Simulation summary

Calculations on CaNi4Sn2 (#140) with DFT (r2SCAN) yield a plasma energy of 3.40 eV, an rms electron group velocity at EF of 3.60 ×10⁵ m/s, a resistivity–mean free path product (ρλ) of 16.4 ×10⁻¹⁶ Ω m², a lowest free-carrier plasma energy of 2.99 eV, a plasma frequency along the direction where it is highest of 4.10 eV and a ρλ product along the best axis of 11.3 ×10⁻¹⁶ Ω m². With DFT (r2SCAN), we obtain for CaPd2Ga (#166) a plasma energy of 6.71 eV, an rms electron group velocity at EF of 9.02 ×10⁵ m/s, a resistivity–mean free path product (ρλ) of 10.1 ×10⁻¹⁶ Ω m², a lowest free-carrier plasma energy of 4.78 eV, a plasma frequency along the direction where it is highest of 7.50 eV and a ρλ product along the best axis of 8.20 ×10⁻¹⁶ Ω m².